{"compound": "Mn₂Zr₂CGe₂", "space_group": "I4/mmm, no. 139", "system": "(100) surface, 7.6-Å-thick slab", "method": "HSE03", "mean density of states in a window of roughly ±0.2 eV centred on EF [states/eV per atom]": 0.452, "spin polarization P close to the Fermi level [%]": -24.48, "highest spin moment of any atom [Bohr magnetons]": 3.981}
{"compound": "cobalt hafnium germanide (Co₂Hf₃Ge₄)", "space_group": "C2/m, no. 12", "system": "Ga_Ge (3-fold site), substituted fraction x = 1/16", "method": "HSE12", "spin polarization P close to the Fermi level [%]": 10.02, "highest spin moment of any atom [Bohr magnetons]": 1.746}
{"compound": "Zr4NiS8", "space_group": "C2/m", "system": "(100) surface, 8.4 Å film", "method": "r2SCAN meta-GGA", "vacuum work function [eV]": 4.01}
{"compound": "V₄Mo₂MnFe intermetallic", "space_group": "Pmm2, no. 25", "method": "PBEsol+SOC", "remark": "doubtful: it includes the strain energy of another functional's geometry", "excess enthalpy over a mechanical mixture of Pmma V₂MoMn and Pmma V₂MoFe [meV/atom]": -17.20}
{"compound": "calcium lanthanum oxide (CaLa₂O₂)", "space_group": "I4/mmm, no. 139", "system": "(100) surface, 8.2-Å-thick slab", "method": "MACE-MPA-0 (machine-learned potential)", "surface energy [J/m2]": 0.45}
{"compound": "Y₂PTe", "space_group": "R3m, no. 160", "system": "La_Y (3-fold site), substituted fraction x = 1/14", "method": "PET-MAD-S 1.6 (machine-learned potential)", "substitution energy E_sub [eV]": 0.05}
{"compound": "Ti₃Ru₂Sn₃ intermetallic", "space_group": "P6̄2m, no. 189", "system": "neutral Ru_Ti, 24-atom cell, chemical potentials of the pure elements", "method": "r2SCAN meta-GGA", "ΔEf [eV]": 1.80}
{"compound": "copper oxide (CuO)", "space_group": "P4₂/mmc, no. 131", "system": "Ge_O, 5% Ge doping", "method": "r2SCAN meta-GGA", "mean density of states in a window of roughly ±0.4 eV centred on EF [states/eV per atom]": 0.501}
{"compound": "Ba₃SSe₂", "space_group": "C2/c, no. 15", "system": "neutral Seᵢ, 36-atom supercell", "method": "HSE06 hybrid DFT", "theoretical largest Eg near the Fermi energy [eV]": 2.820, "theoretical highest occupied to lowest unoccupied eigenvalue gap [eV]": 2.820}
{"compound": "Ti₃Ni₄ intermetallic", "space_group": "R3̄, no. 148", "system": "Bi_Ti, substituted fraction x = 1/12", "method": "PET-OMat-S (machine-learned potential)", "remark": "doubtful: the cells may differ in a second way, such as a distortion that only some of them made, so their differences needn't come from the stated change", "substitution energy E_sub [eV]": 1.40}
{"compound": "magnesium gallium aluminum oxide (MgGaAlO₄)", "space_group": "C2/m, no. 12", "system": "neutral V_Ga, 42-atom supercell", "method": "DFT (PBEsol)", "total magnetization of the cell [Bohr magnetons]": 3, "highest spin moment of any atom [Bohr magnetons]": 0.435}
{"compound": "GeSi₆C", "space_group": "Amm2, no. 38", "method": "HSE06 hybrid DFT", "mean density of states in a window of roughly ±0.4 eV centred on EF [states/eV per atom]": 0.047}
{"compound": "W₈Ru₆CoNi intermetallic", "space_group": "Cmmm, no. 65", "method": "SevenNet-l3i5 (machine-learned potential)", "incompressibility [GPa]": 273}
{"compound": "barium strontium tin telluride (Ba₂SrSnTe₄)", "space_group": "Amm2, no. 38", "method": "DFT (PBEsol)", "excess enthalpy over a mechanical mixture of Pmm2 Ba₃SnTe₄ and Pmm2 Sr₃SnTe₄ [meV/atom]": 10.68}
{"compound": "scandium indium gallium nitride (Sc₃InGaN₅)", "space_group": "Imm2, no. 44", "method": "GW (G0W0@r2SCAN)", "theoretical largest Eg near the Fermi energy [eV]": 2.018, "theoretical highest occupied to lowest unoccupied eigenvalue gap [eV]": 2.018}
{"compound": "fluorite PuO₂", "system": "N_O, substituted fraction x = 1/16", "method": "r2SCAN meta-GGA", "total magnetization of the cell [Bohr magnetons]": 31, "highest spin moment of any atom [Bohr magnetons]": 4.047}
{"compound": "ZrZnInAl intermetallic", "space_group": "Pmmm, no. 47", "system": "neutral V_In, 32-atom cell, chemical potentials of the pure elements", "method": "DFT-LDA", "remark": "doubtful: it includes the strain energy of another functional's geometry", "ΔEf [eV]": 1.74}
{"compound": "indium nickel oxide (InNiO₃)", "space_group": "R3c, no. 161", "method": "HSE06 hybrid DFT", "remark": "doubtful: it includes the strain energy of another functional's geometry", "enthalpy of formation [eV per atom]": -1.27}
{"compound": "Ag4SSe", "space_group": "P4mm", "system": "Pb substituting for Ag, 1 in 16", "method": "BEEF-vdW", "substitution energy E_sub [eV]": 0.64}
{"compound": "Mg₄Pt₅Cu intermetallic", "space_group": "P4/mmm, no. 123", "system": "(101) surface, 11.6-Å-thick slab", "method": "r2SCAN meta-GGA", "mean nearest-neighbor separation [Å]": 2.637, "film thickness (nucleus to nucleus) [Å]": 10.89, "shortest interatomic contact [Å]": 2.546}
{"compound": "RhPtCu2", "space_group": "P4/mmm", "system": "neutral Pt vacancy, 32-atom cell", "method": "HSE12s", "mean density of states in a window of roughly ±0.4 eV centred on EF [states/eV per atom]": 0.778}
{"compound": "scandium aluminum indium nitride (Sc₄AlInN₆)", "space_group": "Cmmm, no. 65", "method": "r2SCAN meta-GGA", "incompressibility [GPa]": 211}
{"compound": "Tl₂VCl₅F", "space_group": "I4mm, no. 107", "method": "SCAN+rVV10", "highest spin moment of any atom [Bohr magnetons]": 0.999}
{"compound": "SrAu2SnSe4", "space_group": "I222", "system": "(010) surface, 19.7 Å film", "method": "SOGGA", "theoretical direct gap Eg,dir [eV]": 1.049}
{"compound": "CaAgAl6", "space_group": "P4/mmm", "system": "Pb substituting for Al (4-fold site), 1 in 24", "method": "DFT-LDA", "mean density of states in a window of roughly ±0.4 eV centred on EF [states/eV per atom]": 0.289}
{"compound": "LaCu₂Bi₂S₂O₄", "space_group": "C2/m, no. 12", "system": "B_S, substituted fraction x = 1/8", "method": "r2SCAN+D3(BJ)", "substitution energy E_sub [eV]": 2.62}
{"compound": "zirconium niobium antimonide (Zr₂NbSb)", "space_group": "P4/mmm, no. 123", "method": "DFT (PBEsol)", "V/N [Å³ per atom]": 20.4}
{"compound": "sodium scandium lead oxide (NaScPb₂O₆)", "space_group": "R3, no. 146", "system": "neutral V_Pb (site 1 of 2), 30-atom cell, chemical potentials of the pure elements", "method": "MACE-MPA-0 (machine-learned potential)", "ΔEf [eV]": 6.91}
{"compound": "LaRu₂GeN", "space_group": "Cmcm, no. 63", "system": "neutral V_Ge, 30-atom cell, chemical potentials of the pure elements", "method": "HSE06 hybrid DFT", "remark": "doubtful: it includes the strain energy of another functional's geometry", "ΔEf [eV]": 4.50}
{"compound": "Pb₂Bi₂S₃Po₂", "space_group": "P3̄m1, no. 164", "system": "P_Po, substituted fraction x = 1/8", "method": "PET-MAD-S 1.6 (machine-learned potential)", "remark": "doubtful: it includes the strain energy of another functional's geometry", "substitution energy E_sub [eV]": 0.79}
{"compound": "RhCu4Al5", "space_group": "P4/m", "system": "(110) surface, 4.6 Å film", "method": "DFT (PBEsol)", "vacuum work function [eV]": 4.29}
{"compound": "titanium molybdenum carbide (Ti₄MoC₅)", "space_group": "R3̄m, no. 166", "system": "B_C (site 1 of 3), substituted fraction x = 1/20", "method": "HSE06 hybrid DFT", "mean density of states in a window of roughly ±0.4 eV centred on EF [states/eV per atom]": 0.168}